## IrNiSe6 (P-1, #2)
DFT-r2SCAN results
average volume of nickel atoms by Bader partitioning: 14.8 Å3
average volume of iridium atoms by Bader partitioning: 17.0 Å3
average volume of selenium atoms by Bader partitioning: 25.4 Å3